Computed values

At the r²SCAN level, NiRb$_3$H$_6$ (Fm-3m) shows a VRH Poisson's ratio of 0.295, a polycrystalline longitudinal elastic wave velocity v$_l$ of 3.223 km/s, an isotropic aggregate V$_S$ of 1.738 km/s and a Debye temperature derived from elastic moduli of 228.8 K.